Sr substituting for Hf (Sr_Hf) in o-HfO2 in #29 (net magnetization 1 μB (q = -1), 0 μB (q = -2)) was studied in HISS + one-dimensional multiphonon theory with HSE06 coupling (remark: one charge is never the lowest (negative U); from an extrapolated curve; near or past the s-wave limit, so it only shows fast capture; such values missed their lab check badly, and real capture can be far faster), where its hole capture cross-section σp at room temperature via direct multiphonon emission, defect charge q = -2 before capture equals 1.7e-13 cm².